First-principles data

## CuAu-ordered In₀.₅Ga₀.₅P in P-4m2, tetragonal
LDA results
energy of mixing from InP and GaP in the F-43m structure: 19.24 meV/atom